Within RPBE + defect scattering theory, tetragonal Zr$_{2}$Si (space group I4/mcm) (remark: not checked against measurements; this defect holds the excess only below a site fraction of about 1e-04 at 400 °C) is found to have an off-stoichiometry residual resistivity coefficient per at.% Zr excess, for Zr-rich material with V_Si vacancies at low defect concentration of 20.2 μΩ-cm.